Calculated properties

LAK on r2SCAN geometries run on a-In–Ga–Zn–O with cation ratio In:Ga:Zn = 5:1:3, In atom (bonded to 6 O; 3.71 Å from the defect) at interstitial H (charge -1; as H on metal; nearest metals In at 1.8 Å, In at 2.0 Å, Zn at 2.5 Å, Zn at 2.7 Å and In at 2.9 Å) (remark: such values missed their lab check, which had only other elements; a learned potential made the glass; usually not the lowest form at this charge; the sign means little, as η is near 1) finished: quadrupole coupling C_Q of ¹¹⁵In = -180 MHz
optB88-vdW//rev-vdW-DF2 run on Ir(111) surface reaction Ir(cyclo[C(CHCH3)CHCHCHCH])* → Ir* + cyclo[C(CHCH3)CHCHCHCH]* in the presence of 3.9 N per nm², surface cell area 1.03 nm² (remark: the same calculation in rev-vdW-DF2 missed its lab check on clean surfaces' barriers; DFT didn't follow the whole path) finished: activation barrier from the adsorbed reactant = 2.35 eV, reverse activation barrier from the separately adsorbed products = 1.96 eV, energy of the transition state less that on the clean surface, both relative to the gas = 1.66 eV
DFT (PBEsol) run on anatase TiO2 with 1 Y for Ti and 1 P for Ti in 16 formula units, lowest arrangement found, stress-free, space group Pm, the ideal anatase cell's axes a ≤ b, single domain at 0 K and fixed strain (remark: the same calculation in r2SCAN+rVV10 missed its lab check; the cell is polar, so this may be a frozen ferroelectric's response) finished: lowest principal static permittivity = 24.2, middle principal static permittivity = 56.0, highest principal static permittivity = 88.3
r2SCAN meta-GGA run on amorphous ternary oxide containing gallium and zinc in a mole ratio of 1 to 2, O atom (bonded to 2 Ga and 1 Zn; to 1 Ga and 2 Zn without the defect; 2.75 Å from the defect) at an O vacancy holding one H (charge +1; as H on metal; the missing O was bonded to 2 Ga and 1 Zn; nearest metals Zn at 1.9 Å, Ga at 2.0 Å, Ga at 2.4 Å, Zn at 3.2 Å and Ga at 3.3 Å) (remark: not checked against measurements; a learned potential made the glass; without the cell's charged background, about 0.2 eV higher per unit of positive charge; with the core hole its sign may differ) finished: initial-state O 1s binding-energy shift (relative to its element's mean in the defect-free film) = 0.16 eV, initial-state O 1s binding-energy shift (relative to the same atom without the defect) = 0.20 eV
optB88-vdW//rev-vdW-DF2 run on splitting of surface-bound SiI2OH into surface-bound SiIOH and one iodine adatom on the molybdenum/silicon-terminated (110) face of tetragonal MoSi2 (remark: the same calculation in rev-vdW-DF2 missed its lab check; the top lies below the separated reactants or products) finished: activation barrier from the adsorbed reactant = 0.07 eV
ωB97X-D3(BJ) run on transition state of the gas-phase ligand exchange Ti(CH3)2Cp2 + AlCl3 → Ti(CH3)Cp2Cl + Al(CH3)Cl2, on the singlet potential energy surface finished: Al-C distance (forming bond) = 1.96 Å, Al-C Mayer bond order (forming bond) = 0.94
binary-encounter-Bethe (BEB) theory on G0W0 levels//ωB97X-D3(BJ) run on gaseous SrBr2, name: strontium dibromide (remark: not checked against measurements) finished: electron-impact ionization rate coefficient (Maxwellian electrons, kT = 2 eV) = 8.2e-16 m³/s, electron-impact ionization rate coefficient (Maxwellian electrons, kT = 3 eV) = 5.8e-15 m³/s, electron-impact ionization rate coefficient (Maxwellian electrons, kT = 5 eV) = 3.1e-14 m³/s, electron-impact ionization rate coefficient (Maxwellian electrons, kT = 10 eV) = 1.3e-13 m³/s
CCSD(T)//ωB97X-D3(BJ) run on the gas-phase dissociative electron attachment e⁻ + SeMe(NiPr2) → SeMe⁻ + NiPr2 (remark: not checked against measurements) finished: thermochemical threshold energy at 0 K = 0.29 eV
r2SCAN meta-GGA run on CTa [Fm-3m, cubic], fully relaxed (001)[110] shear deformation finished: distance between the Ta-C neighbours that the load stretches most (at 0% shear strain) = 2.231 Å, distance between the Ta-C neighbours that the load stretches most (at 1.4% shear strain) = 2.231 Å, distance between the Ta-C neighbours that the load stretches most (at 3.5% shear strain) = 2.233 Å, distance between the Ta-C neighbours that the load stretches most (at 7% shear strain) = 2.239 Å, distance between the Ta-C neighbours that the load stretches most (at 10.5% shear strain) = 2.250 Å, distance between the Ta-C neighbours that the load stretches most (at 14% shear strain) = 2.266 Å
r2SCAN with a full core hole run on InGaZnO4 (amorphous, quench rate = 3 K/ps), O atom (neighbours Zn at 1.87 Å (which has 4 O), Ga at 1.93 Å (5 O), In at 2.09 Å (5 O)), pristine, quenched model 5, 1 eV broadening, energies calibrated against the measured ZnO peak (remark: not checked against measurements; a learned potential made the glass) finished: peak cross-section of the O K-edge absorption (1st of 4 peaks) = 0.94 Mb, peak cross-section of the O K-edge absorption (2nd of 4 peaks) = 0.77 Mb, peak cross-section of the O K-edge absorption (3rd of 4 peaks) = 0.47 Mb, peak cross-section of the O K-edge absorption (4th of 4 peaks) = 0.45 Mb
r2SCAN meta-GGA run on interstitial H near the interface of nitrided SiO2 on Si0.75Ge0.25(110) strained to Si, 9.5-Å depth in Si0.75Ge0.25 relative to interface 1, 2 Si first neighbours at q = +1 versus 1 at q = -1 (remark: one site in one model; shallow levels aren't counted) finished: stable charge with the Fermi level at the VBM of Si0.75Ge0.25 = 1 e, stable charge with the Fermi level at the CBM of Si0.75Ge0.25 = -1 e
rev-vdW-DF2 run on pyridine adsorbed on the clean Re(0001) surface, molecularly adsorbed at 0.95 per nm² finished: shortest bond from adsorbate N to surface Re = 2.13 Å